a shorted capacitor of polar (Pca21) Hf0.5Zr0.5O2 (001) between Mo(110) electrodes, 8 cation planes thick, ordered alloy, bcc Mo strained to fit the film, abrupt single-domain model, polarization counted from cubic fluorite, with 1/2 O added for each outermost cation at its top interface, polarized away from the top interface, planes counted from the interface that the polarization points away from by r2SCAN+rVV10 (remark: not checked against measurements) => avg. cation Bader charge, cation plane no. 7 2.66 e, avg. cation Bader charge, cation plane no. 8 2.26 e
β-gallium(III) oxide, Ga-site Fe, octahedral Ga site, neutral, 5 unpaired electrons, 1e20 defects/cm³ by r2SCAN + T-matrix and Boltzmann transport (remark: this method missed its lab check; leaves out scattering by the defect's spin or reorientation; the change in the bonds probably reaches beyond the atoms calculated; the longest shear waves are probably too slow) => average inverse relaxation time for phonon-defect scattering at 1 THz (mass term only) 0.0031 ns⁻¹
cyclo[CCCHCHCH] adsorbed on Al/Co-terminated CoAl(110) by RPBE//rev-vdW-DF2 (remark: the same calculation in rev-vdW-DF2 missed its lab check) => E_form using CH₄ gas and H₂ gas as references 7.27 eV
gaseous MeOCH2CH2OMe, name: 1,2-dimethoxyethane by ωB97M-V without VV10//ωB97X-D3(BJ) => total dipole moment 0.00 D, orientationally averaged static electronic polarizability 9.59 Å3
pristine α-Al₂O₃(0001), surface Al atom (bonded to 3 O, and to O of the adsorbate; 0.5 Å above the adsorbate-free surface's top heavy atom) beside intact adsorbed CF3COOH, coverage 0.73 per nm² by PBEsol ΔSCF on r2SCAN+rVV10 geometries (remark: its lab check passed, but had no case like this; its calibration, in a metal, may not carry over; at best metastable, as a reacted form is lower; a bond of the surface opens) => Al 2p3/2 BE (vs. E_vac of the adsorbate-free surface, one-point calibration to experiment) 78.55 eV
a single Ni adatom at a B step (with a triangular microfacet) of Ni(111) by RPBE (remark: the same calculation in r2SCAN+rVV10 missed its lab check on metal adatoms) => Ead at the lower side of the step edge (isolated-atom reference, negative = stable) -3.718 eV
calcium nickel nitride (CaNiN) (P4₂/mmc) by r2SCAN + spin-orbit coupling (remark: not checked against measurements) => resistivity–mean free path product for transport along a, constant-λ approximation 9.45 ×10⁻¹⁶ Ω m², product of bulk resistivity and electron mean free path for current along c, with constant mean free path 360 ×10⁻¹⁶ Ω m², ρλ averaged over directions at constant λ 14.0 ×10⁻¹⁶ Ω m²
Si(110) bearing one H per top Si atom, following adsorption of 4.8 H per nm², 1.25 nm² cell by rev-vdW-DF2//r2SCAN+rVV10 (remark: a rebuilt layer, which a real surface needn't reach; r2SCAN+rVV10 missed its lab check on level shifts) => change in vacuum level on surface modification, aligned to the potential in the slab interior 0.05 eV
gaseous MoOCl by ωB97M(2)//PBE0-D3(BJ) => energy of the broken-symmetry doublet relative to the quartet 48.1 kJ/mol
NiSi (Pnma), free-standing 1 nm diameter [010] nanowire, 22 atoms per repeat, as Ni11Si11 by PBEsol on rescaled r2SCAN geometries (remark: not checked against measurements) => formation energy per atom relative to the parent bulk crystal at 0 K 0.683 eV per atom, energy relative to bulk, normalised to the nominal surface area (T = 0 K) 2.31 J/m2
MoO₂Cl₂* dissociation to MoO₂Cl* + Cl* on CH₃/Mo(110) with 3.6 CH₃ species/nm², 1.12 nm² cell by harmonic transition-state theory on RPBE//rev-vdW-DF2 (remark: may be too fast, as any rise to the separated fragments isn't counted) => decadic logarithm of the forward rate coefficient in s⁻¹ at 200 °C 7.7, decadic logarithm of the forward rate coefficient in s⁻¹ at 300 °C 8.5, decadic logarithm of the forward rate coefficient in s⁻¹ at 400 °C 9.1, log10 of the reactive sticking probability at 300 °C, assuming no blocking by the layer 0.0
Si-N cleavage by F⁻(aq) + NH₄⁺(aq) in Si(NH₂)₂(OH)-NHSiH₃ (SiN cluster model), 3 further explicit waters, etchant at 1 mol/L, its parts already together, an alternative to the lowest path found, associative path by LC-ωPBE-D3(BJ)/SMD//B3LYP-D4 (remark: this method missed its lab check; ωB97M-V's Si-N barriers are far below those from measured etch rates) => ΔG‡ at 25 °C (maximum rise in G from the reactants or any prior minimum) 51.1 kJ mol⁻¹
amorphous InGaZnO4 of low density (5.53 g/cm³), Zn atom (bonded to 4 O at 1.93 to 2.07 Å) (the higher in coupling of 2 such), defect-free, quenched sample 7 by HSE06 on r2SCAN geometries (remark: such values missed their lab check; a learned potential made the glass) => zinc-67 quadrupolar coupling C_Q 20.7 MHz
CuCl2(001), reaction CuBr2* → Cu vacancy + CuBr2(g) at a top Cu atom (originally bonded to 4 Cl), 1.67 nm² cell by rev-vdW-DF2//r2SCAN+rVV10 (remark: not checked against measurements; a lower magnetic state may exist; its electronic state is in doubt) => desorption energy of the volatile etch product 2.64 eV
OH-covered Cu₂O(100) (5.6 bridging OH per nm²), a model for native Cu oxide, reaction O-H* + HfCpCl3 → O-HfCl3* + CpH (HfCpCl3 = trichloro(cyclopentadienyl)hafnium), 1.43 nm² cell by r2SCAN+rVV10 => final-state (FS) bond length of the new Hf–O bond 1.90 angstrom
stack of α-In2Se3 (fourfold side down), α-In2Se3 (fourfold side down) and α-In2Se3 (fourfold side up) (bottom to top) in AbBcA CaAbC BaCcB stacking, sites lettered from the bottom, anions in capitals by HSE06 on r2SCAN+rVV10 geometries (remark: not checked against measurements; rough, as the gap is nearly or fully closed) => computed bandgap 0.14 eV
CH₂CHCCH₂ adsorbate on Ru(101̄5) by rev-vdW-DF2 => smallest bond length between C of the adsorbate and Ru of the surface 2.07 angstrom, smallest bond length between H of the adsorbate and Ru of the surface 1.99 angstrom, longest intra-adsorbate C-H bond length 1.15 angstrom, longest carbon-carbon bond length in the adsorbate 1.46 angstrom
the gas-phase reaction MoO2Br2 + SiH3OSiOSiH3 → MoO2(SiBr(OSiH3)2)Br, second reactant: a molecular model of a twofold Si, which is a silylene; surface modeled: silica by transition-state theory with Eckart tunneling on ωB97M-V//ωB97X-D3(BJ) (remark: not checked against measurements; in ωB97M-V at 300 °C it's limited by collisions, so only an upper bound; overstated, as the saddle lies below the reactants) => high-pressure-limit log₁₀(reaction efficiency per collision) at 100 °C 0.0, high-pressure-limit log₁₀(reaction efficiency per collision) at 200 °C 0.0, high-pressure-limit log₁₀(reaction efficiency per collision) at 300 °C 0.0, high-pressure-limit log₁₀(reaction efficiency per collision) at 400 °C 0.0
unsupported (001) nanosheet comprising 6 cationic layers of antipolar Pbca-HfO₂, indexed on a 10.0 × 5.2 × 5.0 Å cell, bare by r2SCAN+rVV10 (remark: not checked against measurements) => surface energy γ (mean of both faces) 2.21 J/m2, ΔE vs. bulk monoclinic (P21/c) 622.0 meV per cation, parent-crystal ΔE vs. bulk monoclinic (P21/c) 24.0 meV per cation, magnitude of the vacuum-level step across the film 0.00 eV
CH₂CN* decomposition to CH₂* + CN* on an Ni-terminated δ-Ni₂Si(100) slab with axes labelled so that b < a < c by r2SCAN+rVV10//rev-vdW-DF2 (remark: the same calculation in rev-vdW-DF2 missed its lab check) => activation barrier relative to the adsorbed reactant 1.00 eV
interstitial H near the interface of amorphous Al2O3 on amorphous InGa3Zn2O8, 3.0 Å into the amorphous InGa3Zn2O8 from interface 2, bonded to 1 O at charge +1, bonded to 1 Ga + 1 In at charge -1, Fermi level at the VBM of amorphous InGa3Zn2O8, against H2 molecules by HISS (remark: one site in one model; not checked against measurements) => E_form(q = 0) 4.03 eV
Si dangling bond (backed by three O) with added Cl near the interface of SiO2 on Si(110), 4.3 Å into the amorphous SiO2 from interface 2 by HSE06 (remark: one site in one model; the site was built around H, so may be tight; a lower structure may be missing; not checked against measurements) => binding energy Eb referenced to an isolated Cl atom, positive for a bound state, with the defect charge unchanged at 0 4.67 eV, chlorine binding energy referenced to the free atom for a Fermi level at the silicon valence band edge (positive when bound) 3.82 eV, Eb vs. free Cl atom (EF at Si midgap, positive if bound) 4.39 eV, binding energy Eb with respect to a free Cl atom (EF at the Si CBM, Eb > 0 if bound) 4.67 eV
otherwise clean GaAs(111)A-2×2, reaction CH3* + H* → CH4(g) (recombinative desorption) at two bonded surface atoms (Ga-CH3 and As-H), 1.66 nm² cell by transition-state theory on rev-vdW-DF2//r2SCAN+rVV10 (remark: r2SCAN+rVV10 missed its lab check on barriers; a higher saddle may lie on the way) => log₁₀ of the first-order rate constant for barrier crossing at 400 °C, in s⁻¹ 3.3, log₁₀ of the first-order rate constant for barrier crossing at 550 °C, in s⁻¹ 5.1, log₁₀ of the first-order rate constant for barrier crossing at 700 °C, in s⁻¹ 6.4
Si2CN4 (Aea2), interstitial Zn by r²SCAN (remark: this charge state isn't settled) => shortest Zn–C bond length, q = -1 2.08 angstrom, shortest Zn–C bond length, q = -2 1.93 angstrom, shortest Zn–C bond length, q = -3 1.94 angstrom
α-cristobalite SiO2(101) with 4.9 single silanols per nm², ordered monolayer of the silanetriol C6H8O3Si (O-H* + R-Si(OH)3 → O-Si(OH)2R* + H2O, R = phenyl), 4.9 molecules per nm², 2 per cell by rev-vdW-DF2 (remark: not checked against measurements; the silanes aren't cross-linked; includes a rearrangement of the surface) => energy of reaction per attached molecule starting from the unfunctionalised substrate and the gas (negative if downhill) -0.84 eV, monolayer formation energy per unit area from the uncoated surface and the gas (negative if favourable) -4.1 eV/nm²
O vacancy near an interface of the Hf₀.₅Zr₀.₅O₂/SiO₂/Si(001) stack, 0.4 Å into the amorphous SiO2 from interface 3, the second interface of SiO2 with Hf0.5Zr0.5O2, at a site bonded to 1 Hf + 1 Si + 1 Zr by HSE06 (remark: one site in one model; one charge is only metastable; not converged with the cell's size; this method missed its lab check; includes rebonding) => configuration-coordinate difference ΔQ between the +2 and 0 charge states 11.0 amu^½ Å
Ge(110) surface with each topmost Ge atom bonded to one H atom, etch step (*Ge)(*GeH)2GeH + HCl(g) → (*Ge)(*GeH)2GeCl + H2(g) (HCl replacing H), 1.36 nm² cell by transition-state theory on HSE06-D3(BJ)//r2SCAN+rVV10 with a CCSD(T) cluster correction (remark: r2SCAN+rVV10 missed its lab check on barriers) => log10(r/s⁻¹) for barrier crossing per vacant site from the gas at 1 Torr and 25 °C -22.4, log10(r/s⁻¹) for barrier crossing per vacant site from the gas at 1 Torr and 250 °C -11.3, log10(r/s⁻¹) for barrier crossing per vacant site from the gas at 1 Torr and 600 °C -5.3, log₁₀ of the surface reaction rate constant k (s⁻¹) from the adsorbed state at 25 °C -15.4
reaction Ru(dmbd)(CO)2* → Ru(CO)2* + dmbd* on Ru/Si-terminated CsCl-type RuSi(110), dmbd: 2,3-dimethylbutadiene by harmonic transition-state theory on r2SCAN+rVV10//rev-vdW-DF2 (remark: the same calculation in rev-vdW-DF2 missed its lab check on barriers; the saddle has no imaginary mode on a rigid slab) => decadic logarithm of the forward rate coefficient in s⁻¹ at 200 °C 1.2, decadic logarithm of the forward rate coefficient in s⁻¹ at 300 °C 3.3, decadic logarithm of the forward rate coefficient in s⁻¹ at 400 °C 4.7, log10 kb (s⁻¹ per site, unit coverages) at 300 °C 3.7
free pair of neutral nitrogen and argon atoms, lowest electronic state found, positive if the Ar end is positive by scalar-relativistic r2SCAN => net electric dipole at a pair distance of 1.4 Å 3.12 D, net electric dipole at a pair distance of 1.5 Å 3.14 D, net electric dipole at a pair distance of 1.6 Å 3.05 D, net electric dipole at a pair distance of 1.8 Å 2.71 D, net electric dipole at a pair distance of 2 Å 0.95 D, net electric dipole at a pair distance of 2.2 Å 0.62 D
gas-phase reaction e + In(OH₂) → In⁺ + H₂O + 2e by PBE0-D3(BJ)//ωB97X-D3(BJ) (remark: not checked against measurements) => thermochemical onset at 0 K 5.96 eV
gaseous SiCl2(OCH2CF3), name: dichloro(2,2,2-trifluoroethoxo)silicon by ωB97M-V//ωB97X-D3(BJ) (remark: not checked against measurements) => EA_ad 3.09 eV
gas-phase reaction W(O)Me4 → W(O)Me3 + Me by a collision-limit estimate on ωB97M(2)//PBE0-D3(BJ) (remark: not checked against measurements) => upper limit of log10 k∞ (k∞ in s⁻¹) at 200 °C -2.1, upper limit of log10 k∞ (k∞ in s⁻¹) at 300 °C 1.7, upper limit of log10 k∞ (k∞ in s⁻¹) at 400 °C 4.3